Simulation summary

- InGaPSb (space group R3m), neutral Ga vacancy, 28-atom supercell: PBEsol avg. 1NN radial relaxation around the defect (+ outward, − inward) -0.513 Å, largest displacement of a host atom 2.263 Å
- MgZn$_7$O$_8$ (space group Pm), neutral O vacancy (site 3 of 8), 32-atom supercell: PBE avg. 1NN radial relaxation around the defect (+ outward, − inward) -0.157 Å, largest displacement of a host atom 0.246 Å
- Mn$_2$NiO$_3$ (space group P$\bar{3}$m1), neutral Mn vacancy, 48-atom supercell: PBE avg. 1NN radial relaxation around the defect (+ outward, − inward) 0.136 Å, largest displacement of a host atom 0.356 Å
- LaB$_{12}$Pb (space group P4/mmm), neutral B vacancy (site 2 of 3), 28-atom supercell: PBEsol avg. 1NN radial relaxation around the defect (+ outward, − inward) 0.007 Å, largest displacement of a host atom 0.330 Å
- NbRu$_3$Al$_2$ (space group Cmmm), neutral antisite Nb on the Ru sublattice (14-fold site), 24-atom supercell: PBEsol avg. 1NN radial relaxation around the defect (+ outward, − inward) 0.032 Å, largest displacement of a host atom 0.203 Å
- Sn$_4$S$_5$Se$_3$ (space group P1), neutral antisite Se on the S sublattice (site 1 of 5), 24-atom supercell: PBE+D3(BJ) avg. 1NN radial relaxation around the defect (+ outward, − inward) 0.019 Å, largest displacement of a host atom 0.025 Å
- ThRhSi$_3$ (space group I4mm), neutral Si vacancy (5-fold site), 25-atom supercell: r²SCAN avg. 1NN radial relaxation around the defect (+ outward, − inward) 0.151 Å, largest displacement of a host atom 0.212 Å
- AlF3 (space group Pm-3m), neutral F vacancy, 32-atom cell: r²SCAN avg. 1NN radial relaxation around the defect (+ outward, − inward) -0.029 Å, largest displacement of a host atom 0.029 Å
- InGaS$_2$ (space group P$\bar{6}$m2), neutral S vacancy (next to 3 In), 32-atom supercell: PBE+D3(BJ) avg. 1NN radial relaxation around the defect (+ outward, − inward) -0.237 Å, largest displacement of a host atom 0.240 Å
- In$_2$CTe (space group R3m), neutral In vacancy (3-fold site), 28-atom supercell: PBE avg. 1NN radial relaxation around the defect (+ outward, − inward) 0.543 Å, largest displacement of a host atom 0.543 Å
- SiC4 (space group R3m), neutral C vacancy (site 4 of 8), 40-atom cell: PBE avg. 1NN radial relaxation around the defect (+ outward, − inward) 0.211 Å, largest displacement of a host atom 0.268 Å
- NbRu$_3$O$_8$ (space group Cmmm), neutral Ru vacancy (site 2 of 2), 24-atom supercell: PBE avg. 1NN radial relaxation around the defect (+ outward, − inward) 0.067 Å, largest displacement of a host atom 0.218 Å
- inverse Heusler Mn$_2$RuSi, neutral Si vacancy, 32-atom supercell: PBEsol (remark: doubtful) avg. 1NN radial relaxation around the defect (+ outward, − inward) -0.025 Å, largest displacement of a host atom 0.041 Å
- MoVS2Se2 (space group P-6m2), neutral Mo-on-V antisite, 24-atom cell: PBE+D3(BJ) avg. 1NN radial relaxation around the defect (+ outward, − inward) 0.037 Å, largest displacement of a host atom 0.039 Å
- CsMn$_2$P$_2$ (space group I4/mmm), neutral Cs vacancy, 25-atom supercell: PBEsol avg. 1NN radial relaxation around the defect (+ outward, − inward) -0.029 Å, largest displacement of a host atom 0.174 Å
- Hf3ZrC4 (space group R-3m), neutral Hf vacancy (site 1 of 2), 32-atom cell: PBE avg. 1NN radial relaxation around the defect (+ outward, − inward) 0.091 Å, largest displacement of a host atom 0.094 Å